Computed values

ullmannite-type IrSbSe (P213), Fe substituting for Ir, 1 in 8 | DFT-r2SCAN | ΔE_sub: 1.5 eV
MnZnF4 (P21/c), (010) slab, 7.2 Å film | LDA+U (remark: not the ground state) | electron affinity: 4.9 eV
Ba3ScSn2O9 (P-3m1), substitutional Ti impurity at the Sn site (TiSn), 1 in 6 | DFT-r2SCAN | ΔE_sub: -4.8 eV
YRhGe (Pnma), (110) surface, 9.1 Å film | DFT-HSE06 | E_vac − EF: 3.5 eV